an adlayer of CN on Ru(10-11), 0.93 nm² cell by RPBE//rev-vdW-DF2 -> adlayer formation energy per adsorbate at 9.7 nm⁻², from CH4(g), NH3(g) and H2(g) 2.76 eV, adlayer formation energy per adsorbate at 10.8 nm⁻², from CH4(g), NH3(g) and H2(g) 2.97 eV
(10-11)-oriented, nitrogen-terminated epsilon-phase TaN with an atomic oxygen overlayer, periodic surface cell of 1.12 square nanometres by optB88-vdW//rev-vdW-DF2 (remark: not checked against measurements; the surface itself rearranges; the thin slab's top layer has slid) -> average formation energy per adsorbed species at 12.5 per square nanometre, relative to O2 in the gas phase -3.59 eV
CN adsorbed on Cu(111), periodic surface cell of 0.9 square nanometres by rev-vdW-DF2 (remark: the surface itself rearranges; at best metastable in rev-vdW-DF2) -> adlayer formation energy per adsorbate at 6.7 nm⁻², from CH4(g), NH3(g) and H2(g) 2.89 eV
Cp/NiAl(110) (Al/Ni-terminated), periodic surface cell of 1.64 square nanometres by RPBE//rev-vdW-DF2 (remark: not checked against measurements; a forced packing, past saturation) -> average formation energy per adsorbate at a coverage of 6.1 nm⁻², relative to gas-phase CH4 and H2 8.62 eV
acac adlayer on mixed Al/Co-terminated CoAl(110), 1.6 nm² cell, acac: acetylacetonate by optB88-vdW//rev-vdW-DF2 (remark: not checked against measurements) -> adlayer formation energy per adsorbate at 1.3 nm⁻², from CH4(g), H2O(g) and H2(g) 3.36 eV, adlayer formation energy per adsorbate at 3.1 nm⁻², from CH4(g), H2O(g) and H2(g) 3.73 eV, adlayer formation energy per adsorbate at 4.4 nm⁻², from CH4(g), H2O(g) and H2(g) 4.27 eV
an adlayer of atomic Co on Si-terminated CoSi2(111), 1.12 nm² cell by r2SCAN+rVV10//rev-vdW-DF2 (remark: not checked against measurements; may include the slab's own magnetism) -> integral formation energy per adsorbate at 2.7 nm⁻², Co(s) reference -0.11 eV, integral formation energy per adsorbate at 5.4 nm⁻², Co(s) reference 0.11 eV, integral formation energy per adsorbate at 8.1 nm⁻², Co(s) reference 0.29 eV
layer of F adatoms on the Si-terminated (110) surface of Mo5Si3, periodic surface cell of 1.01 square nanometres by r2SCAN+rVV10//rev-vdW-DF2 (remark: not checked against measurements) -> average formation energy per adsorbed species at 1.0 per square nanometre, relative to F2 in the gas phase -4.06 eV, average formation energy per adsorbed species at 4.0 per square nanometre, relative to F2 in the gas phase -4.01 eV, average formation energy per adsorbed species at 6.0 per square nanometre, relative to F2 in the gas phase -3.99 eV, average formation energy per adsorbed species at 8.0 per square nanometre, relative to F2 in the gas phase -3.94 eV, average formation energy per adsorbed species at 9.9 per square nanometre, relative to F2 in the gas phase -3.92 eV, average formation energy per adsorbed species at 11.9 per square nanometre, relative to F2 in the gas phase -3.88 eV
adlayer of MoCp on Si-terminated Mo3Si(110), periodic surface cell of 2.03 square nanometres by RPBE//rev-vdW-DF2 (remark: not checked against measurements; a forced packing, past saturation) -> average formation energy per adsorbate at a coverage of 4.4 nm⁻², relative to bulk Mo and gas-phase CH4 and H2 7.08 eV, average formation energy per adsorbate at a coverage of 5.9 nm⁻², relative to bulk Mo and gas-phase CH4 and H2 7.76 eV